| crystal | case | functional | remark | result |
|---|---|---|---|---|
| Hf2Si2O5N2 (amorphous) | reaction Hf-O + NH3 → Hf-NH2 + H-O of one molecule with one Hf-O bond, at one 2.03 Å bond picked as typical, with the attacked Hf bonded to 5 O and 1 N, and the leaving O to 1 Si and 2 Hf at angles of 84° and 131° to the bond | r²SCAN+rVV10 | a learned potential made the glass; other bonds change too; the attacked bond doesn't fully break | zero-point energy correction to the transition-state energy relative to the free gas and the empty glass 0.10 eV; ΔZPE of reaction (vs. free molecule + bare glass) 0.12 eV |
| fluorinated bixbyite In2O3(111) with 3.4 F/nm² | ligand transfer F* + Al(C2H5)3 → C2H5* + AlF(C2H5)2, which hands C2H5 to a top In atom (originally bonded to 3 O and 3 F), 1.78 nm² cell | r²SCAN+rVV10 | - | zero-point energy correction to the transition-state energy, relative to the separated reactants 0.00 eV; ZPE correction to the reaction energy (separated reactants → separated products) 0.02 eV |
| AlN(10-10) surface terminated by one OH per top-layer Al and one H per top-layer N | reaction O-H* + WF6 → O-WF5* + HF (first ligand exchange), 0.93 nm² cell | r²SCAN+rVV10 | - | zero-point energy correction to the transition-state energy relative to the separated reactants 0.01 eV; ZPE correction to the reaction energy, separated reactants → separated products -0.08 eV |
| a-Si:H with 10 at.% H (H12Si108 model) | reaction Si-H + H2S → Si-SH + H2 of one molecule with one Si-H bond, at one 1.5 Å bond picked for a low transition state, with the attacked Si bonded to 1 H and 3 Si, and the leaving H to 1 Si | r²SCAN+rVV10 | a learned potential made the glass; some cells of the glass have a lower form; the highest of 3 saddles; a higher saddle may lie on the way; the gap nearly closes, so one determinant may be unreliable | zero-point energy correction to the transition-state energy relative to the free gas and the empty glass -0.05 eV |
| B- and P-doped silica glass with B:P:Si = 3:2:14 (simulated as Si28B6P4O75) | reaction Si-O + HCl → Si-Cl + H-O of one molecule with one Si-O bond, at one 1.62 Å bond picked for a low transition state, with the attacked Si bonded to 4 O, and the leaving O to 2 Si at an angle of 137° to the bond | r²SCAN+rVV10 | the glass is a bond-switching model; rough, as the saddle's unstable mode wasn't resolved; a higher saddle may lie on the way | zero-point energy correction to the transition-state energy relative to the free gas and the empty glass 0.10 eV |
| La2Si2O7 (amorphous) | reaction Si-O + H2S → Si-SH + H-O of one molecule with one Si-O bond, at one 1.66 Å bond picked as typical, with the attacked Si bonded to 4 O, and the leaving O to 2 Si at an angle of 118° to the bond | r²SCAN+rVV10 | a learned potential made the glass; other bonds change too; the highest of 2 saddles; rough, as the saddle's unstable mode wasn't resolved; a higher saddle may lie on the way | zero-point energy correction to the transition-state energy relative to the free gas and the empty glass 0.16 eV |
| GeSe (amorphous) | reaction Ge-Ge + H2S → Ge-SH + H-Ge of one molecule with one Ge-Ge bond, at one 2.59 Å bond picked for a low transition state, with the attacked Ge bonded to 3 Se and 1 Ge, and the leaving Ge to 2 Se and 2 Ge at angles of 95°, 100° and 168° to the bond | r²SCAN+rVV10 | a learned potential made the glass; other bonds change too; a higher saddle may lie on the way | zero-point energy correction to the transition-state energy relative to the free gas and the empty glass -0.02 eV |
| non-crystalline SiO2 with 4.1 F atoms per square nanometre | etch step (*O)SiF3 + Cl(g) → *O• + SiClF3(g) (Cl• breaking the last Si-O back bond, from the Si side; once the site has reacted with 1 HF), at a site where one Si atom starts bonded to F at 1.56, F at 1.56, F at 1.57, O at 1.60 Å, 1.45 nm² cell | r²SCAN+rVV10 | one patch of a glass that a learned potential made; one site of one small amorphous model; the surface is metastable, as it has a lower form; without the halogen atom's spin-orbit coupling | zero-point energy correction to the transition-state energy, relative to the separated reactants -0.01 eV; ZPE correction to E_ads before reaction 0.01 eV; ZPE correction to the reaction energy (separated reactants → separated products) -0.04 eV |